Calculated properties

## adsorption system of HF on hydroxylated ZrO₂(001) (monoclinic phase), 7.5 bridging OH nm^-2, coverage 0.93 per nm², reacted: split into F (on Zr) and H (on O), 1 F-H bond opened
r²SCAN+rVV10 results
remark: not checked against measurements; other products may be lower
adsorption energy of the reacted state relative to the gas-phase molecule (negative if exothermic): -1.56 eV

## SiC (F-43m), aluminum on a carbon site at an antiphase domain boundary lying on (110), after in-plane rigid-body translation from the ideal configuration, in the -1 charge state
r2SCAN results
remark: not checked against measurements; the reference site may not be converged
E_seg at the site nearest the fault plane, negative for binding: -3.913 eV

## diamond cubic Si, Sb_Si–Ga_Si complex, charge 0, atom: Ga with 3 Si at 2.36 Å and 1 Sb at 2.60 Å, part of the defect
HSE06 ΔSCF on r²SCAN geometries results
remark: such values missed their lab check, which had only other elements; one k-point can split like atoms by about 0.3 eV
Ga 2p XPS chemical shift vs. Ga on the Si site (q = -1): 0.64 eV

## interstitial H in amorphous In2O3, charge +1, as a hydroxyl whose O is bonded to In at 2.25 Å, In at 2.30 Å, In at 2.35 Å, with the next O 1.8 Å from H
r2SCAN results
remark: a learned potential made the glass; this method's wavenumbers just missed their lab check
harmonic O–H stretch wavenumber: 3140 cm⁻¹
O–H bond distance: 0.996 Å
Bader charge of the hydrogen atom: 0.61 e

## C at the asymmetric 35.4° grain boundary (1 -4 1)/(-11 -4 5) (Σ27) in bcc Mo, lowest-energy solute arrangement identified, 1.58 per nm²
RPBE results
remark: not checked against measurements; the solute changed the boundary's structure
average E_seg per solute atom with respect to the preferred site in bulk Mo, negative if bound: -2.59 eV

## polar orthorhombic (Pca21) HfO₂ with Er on 6.25% of the cation sites and compensating vacancies on 1.56% of the O sites, one Hf₃₀Er₂O₆₃ quasi-random supercell as a single-domain (111) film, equibiaxial strain of 0%, Voigt axes set with 1 on the long axis and 3 on the polarization vector counted from the fluorite structure
LDA results
remark: not checked against measurements
stiffness coefficient C11: 409 GPa
stiffness coefficient C22: 401 GPa
stiffness coefficient C33: 394 GPa
stiffness coefficient C23: 138 GPa
stiffness coefficient C13: 134 GPa
stiffness coefficient C12: 168 GPa

## elementary step H₂O* + Cl* → HCl* + OH* on Rh(211)
harmonic transition-state theory on r²SCAN+rVV10//rev-vdW-DF2 results
remark: the same calculation in rev-vdW-DF2 missed its lab check on barriers; freeing the products takes more than this barrier; the slab's lower magnetic state isn't used; a reactant or product has no intact minimum
log10 of the site-normalized forward rate constant in s⁻¹ at unit coverages, 200 °C: -0.8
log10 of the site-normalized forward rate constant in s⁻¹ at unit coverages, 300 °C: 1.3
log10 of the site-normalized forward rate constant in s⁻¹ at unit coverages, 400 °C: 2.9

## N at the (221)[1-10] Σ9 STGB of fcc Cu, interstitial occupancy, solute areal density of 5.21×10¹⁴ cm⁻²
r²SCAN + Landauer transport results
remark: this method missed its lab check on pure metals' clean boundaries
segregation-induced change in GB specific resistance: 0.542 fΩ m²
AR: 0.791 fΩ m²
⟨R⟩, average electron reflection probability: 47.4 %
areal Landauer conductance: 0.5996 ×10¹⁵ S/m²